DFT results

compound, space group, theory, room-temperature resistivity [micro-ohm cm]
LaIrSiN, P4/nmm, PBEsol, 36.3